Calculated properties

Formula	Space group	System	Method	Result
orthorhombic La3ScS4	Cmmm, orthorhombic	lattice parameters set to La3YS4 values	r2SCAN+SOC	DOS within ~0.2 eV of EF 0.563 states/eV per atom
hexagonal MgRh5	P-62m, hexagonal	-	AM05	DOS within ~0.2 eV of EF 1.222 states/eV per atom
trigonal Ge3S2Se3Te	P3m1, trigonal	-	DFT-LDA	DOS within ~0.2 eV of EF 0.328 states/eV per atom
orthorhombic Mn2FeNi	Pmm2, orthorhombic	pressure: 6 GPa	DFT-LDA	DOS within ~0.2 eV of EF 1.105 states/eV per atom; average band velocity magnitude at EF 2.327 10⁵ m/s